According to r2SCAN, monoclinic CsMgAsO4 (space group P2_1/c, monoclinic) has a calculated smallest direct gap of 4.69 eV.

According to r2SCAN, tetragonal Zn3Si2S7 (space group P4_2/mnm, tetragonal) has a V/N of 21.4 Å^3/atom.

At the r²SCAN+rVV10 level, tetragonal LaTh2H6 (space group I4/mmm, tetragonal) shows a V/N of 14.0 Å^3/atom.

According to G0W0 with the Bethe-Salpeter equation (from r²SCAN), calcium magnesium orthosilicate olivine has a calculated optical band gap (G0W0-BSE) of 7.26 eV, an energy of the lowest-lying direct excitonic state at the G₀W₀+BSE level of 7.26 eV and a calculated excitonic binding energy entering the optical bandgap of 0.76 eV.